Simulation summary

According to r2SCAN, Mn2Au2SnSb (P-4m2) has a magnetization M of 1.51 μB per atom.
At the r2SCAN+D4 level, CuTaS3 (Pnma, #62) shows a magnetization M of 0.00 μB per atom.
At the PBEsol level, Hg3Ga6S11 (P1, #1) shows a magnetization M of 0.00 μB per atom.
According to PBEsol, NiVO(OH)4·H2O (P1, #1) has a magnetization M of 0.00 μB per atom.
According to r2SCAN, SeO2 (Cmce) has a magnetization M of 0.00 μB per atom.
According to PBE, LaLu3O6 (Pmc21) has a magnetization M of 0.00 μB per atom.
According to r2SCAN, Li2C3Se (R32) has a magnetization M of 0.00 μB per atom.
At the PBE level, Li2ScPd (F-43m) shows a magnetization M of 0.00 μB per atom.
According to r2SCAN+U+rVV10, ZnMnGe2O6 (C2/c, #15) has a magnetization M of 0.00 μB per atom.
According to r2SCAN, MgMnGe (P4/nmm, #129) has a magnetization M of 0.00 μB per atom.
At the r2SCAN level, BaMnAsH (P4/nmm, #129) shows a magnetization M of 0.00 μB per atom.
According to r2SCAN, RbTeF5 (Ima2) has a magnetization M of 0.00 μB per atom.
At the r2SCAN level, Li7GdAg2 (C2/m) (remark: the magnetic order is undecided) shows a magnetization M of 0.00 μB per atom.
At the r2SCAN level, BaAs2O6 (I4122) shows a magnetization M of 0.00 μB per atom.
At the r2SCAN+U+rVV10 level, V3HBr5 (Cmcm, #63) (remark: the magnetic order is undecided) shows a magnetization M of 0.33 μB per atom.
According to r2SCAN+U, Tl2CuFeF6 (I4/mmm, #139) has a magnetization M of 0.00 μB per atom.
At the r2SCAN level, VCo5PdPt (Amm2, #38) shows a magnetization M of 0.91 μB per atom.
According to r2SCAN+rVV10, CuNb3Se6 (P6322) (remark: the magnetic order is undecided) has a magnetization M of 0.00 μB per atom.
At the r2SCAN+D4 level, TiTaTeI7 (P2, #3) shows a magnetization M of 0.00 μB per atom.
At the r2SCAN+U level, KMn2F6 (Fm-3m, #225) shows a magnetization M of 1.00 μB per atom.
According to r2SCAN, Cd2Co3O8 (R-3m, #166) (remark: the magnetic order is undecided) has a magnetization M of 0.23 μB per atom.
According to PBE0, Rb3Mg2F7 (I4/mmm, #139) has a magnetization M of 0.00 μB per atom.
At the r2SCAN level, KReO4 (I4_1/amd, #141) shows a magnetization M of 0.00 μB per atom.
At the r2SCAN+rVV10 level, RbOH (Amm2, #38) shows a magnetization M of 0.00 μB per atom.